DFT results

Compound	Space group	Functional	Edd (lowest exciton, BSE) [eV]
tetragonal PdNb2O6	P42/mnm, no. 136	the spin-polarised Bethe-Salpeter equation (on G0W0's levels from HSE06)	1.72
monoclinic Ca5VO6	C2/m, no. 12	the spin-polarised Bethe-Salpeter equation (on G0W0's levels from HSE06)	1.22